Calculated properties

1. a-GaZnO (Ga:Zn = 1:1), O atom (of a hydroxyl; neighbours Ga at 1.88 Å (which has 4 O), Ga at 1.90 Å (4 O); H at 1.003 Å; 1.0 Å from the defect) at interstitial H (charge +1; as a hydroxyl; nearest metals Ga at 2.4 Å, Ga at 2.5 Å, Zn at 2.8 Å, Zn at 2.8 Å and Ga at 3.0 Å): LAK with a full core hole on r²SCAN geometries (remark: such values missed their lab check; a learned potential made the glass) ΔE_onset (O K-edge XAS, relative to the same atom without the defect) 2.70 eV, shift in the center of gravity of the O K-edge absorption relative to the same atom without the defect 1.22 eV
2. single W adatom on Cu(111) with 0.25 ML Ti substituted into the top layer: r²SCAN+rVV10 (remark: the adatom is metastable, as it's lower once it enters or rearranges the surface; the added element's arrangement is assumed) shortest interatomic distance to Cu at the equilibrium adsorption site (lowest in energy) 2.26 Å, perpendicular height over the clean surface's highest atom, in the most favorable site 1.40 Å, Bader charge q in the most favorable site -0.33 e, size of the adatom's Hirshfeld spin moment at its lowest-energy binding site 0.02 μ_B
3. ordered Mg₀.₅Zn₀.₅Se (space group P4̄m2), Cl_Se, alloy with an ordered atomic arrangement: DD-RSH-CAM shortest Cl–Mg bond length, q = -1 2.38 Å, off-centre displacement of the Cl atom at charge -1 0.81 Å
4. Al* on Rh(211) with 5.6 pre-adsorbed Al* per nm², 1.07 nm² surface supercell: RPBE//rev-vdW-DF2 (remark: the same calculation in rev-vdW-DF2 missed its lab check on clean surfaces) formation energy with respect to Al(s) -1.14 eV, coverage-induced change in adsorption energy from the clean surface (positive if weaker) 0.67 eV
5. (0001) face of beta-Si₃N₄ bearing 6.0 NH₂ and 6.0 NH species per square nanometre, C atom (in a molecule with no bond to the surface; bonded to 3 H and C; one of 4 alike) of intact adsorbed Hf(NEtMe)4, 0.67 nm⁻² coverage: HSE06 ΔSCF on r²SCAN+rVV10 geometries (remark: its lab check passed, but had no case like this) C 1s BE (vs. E_vac of the adsorbate-free surface, one-point calibration to experiment) 289.64 eV
6. clean GaAs(110) slab, N atom (in C6H18N3Ti; bonded to 2 C and Ti, and to Ga of the surface) of the adsorbed product of the step Ti(NMe2)4 → Ti(NMe2)3* + NMe2*, 0.74 nm⁻² coverage: r²SCAN on r²SCAN+rVV10 geometries (remark: the product may have lower forms) ground-state Bader charge of N -1.24 e, atoms-in-molecules (AIM) charge on N with the core vacancy present and its charge counted -1.20 e, Bader electrons gained by the adsorbate upon core-hole creation (overestimates the charge transfer) 0.32
7. a-GaZnO (Ga:Zn = 1:2), O atom (bonded to 3 Zn; 2.81 Å from the defect) at an O vacancy with one H 3.9 Å away (charge -1; as H on metal; the missing O was bonded to 1 Ga and 3 Zn; the metals nearest to the vacant site are Zn at 1.5 Å, Zn at 1.6 Å, Zn at 1.8 Å, Zn at 2.0 Å and Zn at 3.3 Å): HSE06 on r²SCAN geometries (remark: such values missed their lab check; a learned potential made the glass; metals trap two of the electrons, and in HSE06 such forms are almost never as stable as charge +1) ¹⁷O QCC (C_Q) 4.51 MHz
8. a-GaZnO (Ga:Zn = 2:1), Zn atom (bonded to 4 O at 1.93 to 2.02 Å), defect-free quenched configuration #6: r²SCAN (remark: such values missed their lab check; a learned potential made the glass) ⁶⁷Zn NMR quadrupolar coupling parameter C_Q 12.1 MHz, asymmetry parameter η of the electric field gradient tensor 0.39
9. the reaction SiI2CH2CHCH2* → CH2CHCH2* + SiI2* on Ni/Si-terminated NiSi(010) (axes b < a < c): RPBE//rev-vdW-DF2 (remark: further bonds break past the saddle) activation energy from the adsorbed reactant 1.49 eV
10. Pt adatom on Pt(111), ε_biax = +1.5%: transition-state theory on r²SCAN+rVV10 with PBEsol's prefactor (remark: not checked against measurements; the slab's magnetism may be an artefact) Γ_hop per path in the easiest direction at 25 °C 170000 s⁻¹, Γ_hop per path in the easiest direction at 100 °C 4.6e+06 s⁻¹, Γ_hop per path in the easiest direction at 250 °C 2e+08 s⁻¹, Γ_hop per path in the easiest direction at 400 °C 1.6e+09 s⁻¹
11. aqueous Ge-Si scission with HF as the etching species (Ge(SiH₃)(OH)₂-SiH₃ cluster for SiGe), +1 explicit H2O, [etchant] = 1 M, direct attack, no adduct formed: DLPNO-CCSD(T)/CBS//B3LYP-D4 plus ωB97M-V/SMD solvation (remark: this method missed its lab check; the change with temperature is unreliable; ωB97M-V's barriers for Ge and SiGe are far above those from measured etch rates) log₁₀(k_TST/s⁻¹) per bond (80 °C, [etchant] = 1 M) -18.4
12. Ge dangling bond with mixed back-bonding (two Si, one Ge) near SiO₂-covered relaxed Si₀.₅Ge₀.₅(001), 0.5 Å into the Si0.5Ge0.5 from interface 2, total charge 0, reaction: Ge-H + HCl → Ge-Cl + H2: r²SCAN + transition-state theory with a kT/h prefactor (remark: one path at one site in one model; not checked against measurements) log10(k_reverse [s⁻¹]) at 125 °C, incl. ZPE -0.5, log10(k_reverse [s⁻¹]) at 400 °C, incl. ZPE 5.2
13. fluorinated w-ZnO(101̄0), 11.9 F nm⁻², surface Zn atom (bonded to H, 2 F and 2 O; 0.9 Å below the adsorbate-free surface's top heavy atom) beside reacted B2H6 (rearranged), 0.75 nm⁻² coverage: r²SCAN on r²SCAN+rVV10 geometries (remark: the surface is metastable, as it has a lower form; other products may be lower) ground-state Bader charge of Zn 1.34 e, atoms-in-molecules (AIM) charge on Zn with the core vacancy present and its charge counted 1.89 e
14. gas-phase formation of Ta(CH₃)₂Cl₃ and CH₄ from Ta(CH₃)₃Cl₂ and HCl by protonolysis: ωB97M-V//ωB97X-D3(BJ) (remark: this method missed its lab check on transition metals' reaction enthalpies) ΔHr(T = 298 K) -153.1 kJ/mol, ΔGr at 1 bar and 100 °C -150.9 kJ/mol, ΔGr at 1 bar and 200 °C -150.5 kJ/mol, ΔGr at 1 bar and 300 °C -149.9 kJ/mol, ΔGr at 1 bar and 400 °C -149.2 kJ/mol
15. α-cristobalite SiO2(101) with 4.9 single silanols per nm², band of the bend of OH bonded to Hf and Si (one mode per cell) at the reacting site after the step O-HfCl3* + Me2NNH2 → O-HfCl2(NHNMe2)* + HCl (earlier: HfCl4 binds at O-H and loses Cl as HCl), 1.6 nm² cell: rev-vdW-DF2 (remark: not checked against measurements; the product may have lower forms) out-of-plane IR intensity per cell 15 km/mol
16. Ge(100)-2×1 with both atoms of every dimer capped by a single H, reaction Ge-H* + WF6 → Ge-F* + WHF5 (ligand's swap with surface hydrogen), surface cell area 1.28 nm²: transition-state theory on r²SCAN+rVV10 (remark: not checked against measurements; a higher saddle may lie on the way; the products lie above the transition state) log10 of the reaction rate per free site in s⁻¹ from the gas at 1 Torr and 100 °C -8.2, log10 of the reaction rate per free site in s⁻¹ from the gas at 1 Torr and 200 °C -6.2, log10 of the reaction rate per free site in s⁻¹ from the gas at 1 Torr and 300 °C -4.9, log10 of the reaction rate per free site in s⁻¹ from the gas at 1 Torr and 400 °C -3.9, base-10 logarithm of the rate constant (s⁻¹) at 100 °C, with the adsorbed state as the initial state -1.8, base-10 logarithm of the rate constant (s⁻¹) at 200 °C, with the adsorbed state as the initial state 1.0
17. a-Al₂O₃ between two TaN(001) contacts (4.8 extra O/nm²), O atom (bonded to 1 Ta at 1.86 Å and 1 Al at 1.91 Å with an angle of 109°; bonded to the added Ta; 4.1 Å into the amorphous Al2O3 from the electrode's outer plane) at Ta on Al's site (2.4 Å into the amorphous Al2O3 from the electrode's outer plane) in a stack: LAK ΔSCF on r²SCAN geometries (remark: atoms' shifts narrowly missed their lab check; one small model of the interface; the stack has a lower, rebuilt form; the oxide's binding energies are probably too high) O 1s XPS peak position in binding energy (EF = 0, calibrated to one measured peak) 531.04 eV
18. C (space group Fd-3m), Mg on C's site next to a vacancy of C, net spin 2 μB at charge -2 and 1 μB at charge -3: DD-r²SCAN (remark: an unsure charge correction; such values missed their lab check) reorganisation energy λ for q = -2, starting at the q = -3 equilibrium geometry 0.05 eV, dimensionless Huang–Rhys coupling constant S for the defect relaxing in charge state -2 from its charge -3 geometry 0.55, effective phonon energy ħΩ in charge state -2, along the -2/-3 configuration coordinate 87 meV, reorganisation energy λ for q = -3, starting at the q = -2 equilibrium geometry 0.05 eV, dimensionless Huang–Rhys coupling constant S for the defect relaxing in charge state -3 from its charge -2 geometry 0.55, effective phonon energy ħΩ in charge state -3, along the -2/-3 configuration coordinate 88 meV
19. a-InGaO (In:Ga = 1:2), O atom (bonded to 1 In and 2 Ga at 1.85 to 2.11 Å), defect-free quenched configuration #8: r²SCAN (remark: such values missed their lab check; a learned potential made the glass) ¹⁷O QCC (C_Q) 4.77 MHz, asymmetry parameter η of the electric field gradient tensor 0.30
20. ruthenium (space group P6₃/mmc), interstitial N paired with Mn substituting for Ru, supercell of 96 sites, d_pair = 1.78 Å, no host neighbors in common, CN(N–Ru) = 3: PBEsol on rescaled r²SCAN geometries (remark: not checked against measurements; the functionals find different magnetic states) pair binding energy (positive when binding is favorable) 0.368 eV
21. amorphous indium gallium zinc oxide with an atomic ratio of In:Ga:Zn = 3:2:1, O atom (bonded to 1 In, 1 Ga and 2 Zn; 2.83 Å from the defect) at interstitial H (charge -1; as H on metal; nearest metals Zn at 1.7 Å, Zn at 1.8 Å, Ga at 3.1 Å, Zn at 3.1 Å and Ga at 3.2 Å): LAK on r²SCAN geometries (remark: such values missed their lab check; a learned potential made the glass; usually not the lowest form at this charge) ¹⁷O QCC (C_Q) -4.19 MHz
22. titanium nitride (space group Fm3̄m), tensile loading in the [221] direction, uniaxial stress state: r²SCAN (remark: past the first instability in r2SCAN) lateral strain ε_lat normal to the plane containing the load axis and [11̄0] at 12.5% longitudinal tensile strain -2.3 %
23. a-InGaO (In:Ga = 1:5), O atom (bonded to 3 Ga; 3.99 Å from the defect) at interstitial H (charge +1; as a hydroxyl; nearest metals Ga at 2.5 Å, Ga at 2.6 Å, In at 2.8 Å, Ga at 2.8 Å and In at 2.9 Å): LAK on r²SCAN geometries (remark: such values missed their lab check; a learned potential made the glass) ¹⁷O QCC (C_Q) 6.26 MHz
24. polar Pca2₁ phase of Hf₀.₅Zr₀.₅O₂ with 12.5 cat.% Pr and compensating vacancies on 3.12% of O sites, at zero stress, single quasirandom Hf₁₄Zr₁₄Pr₄O₆₂ supercell without domain walls, tensor axes: 1 long axis, 3 along P (P = 0 in fluorite): HSE06 (remark: not checked against measurements) C11 288 GPa, C22 362 GPa, C33 366 GPa, C23 127 GPa, C13 97 GPa, C12 125 GPa